Calculated properties

r2SCAN+rVV10 predicts that the (10-1) surface of KSbP2S6 [P21] has an ionization energy of 6.22 eV.
DFT-r2SCAN gives a (116) slab of MgGe3P2 [No. 119] an ionization energy of 5.04 eV.
DFT-r2SCAN gives a (110) slab of ZnCd2MgO4 [No. 74] an ionization energy of 4.85 eV.
DFT-r2SCAN predicts that the (010) surface of LaSc3Te6 [C2/m] has an ionization energy of 5.48 eV.
DFT-r2SCAN predicts that a (11-20) slab of Be4ZnSe5 [No. 160] has an ionization energy of 6.01 eV.
DFT-r2SCAN gives a (100) slab of rock-salt cadmium oxide an ionization energy of 4.98 eV.
DFT-r2SCAN gives a (0001) slab of SnIn2Se4 [No. 164] an ionization energy of 4.88 eV.
DFT-r2SCAN gives a (10-1) slab of Ga3Sr3N5 [No. 2] an ionization energy of 2.86 eV.
r2SCAN+rVV10 predicts that a (001) slab of IrCoSe3 [No. 14] (without spin polarization) has an ionization energy of 4.84 eV.
r2SCAN+U gives a (011) slab of AlMnCaF7 [No. 10] an ionization energy of 5.95 eV.
r2SCAN+rVV10 gives a (10-10) slab of molybdenum diselenide [No. 157] an ionization energy of 5.61 eV.
r2SCAN+rVV10 gives the (0001) surface of Mg2CdAs2 [P-3m1] an ionization energy of 4.49 eV.
r2SCAN+U gives a (0001) slab of Cu12Ag3NaO8 [No. 166] an ionization energy of 5.38 eV.
DFT-r2SCAN predicts that a (100) slab of LaAsF [No. 64] has an ionization energy of 4.00 eV.
DFT-r2SCAN predicts that a (0001) slab of ilmenite-type SnTiO3 has an ionization energy of 5.09 eV.
DFT-r2SCAN gives a (12-30) slab of RhBO3 [No. 176] an ionization energy of 5.99 eV.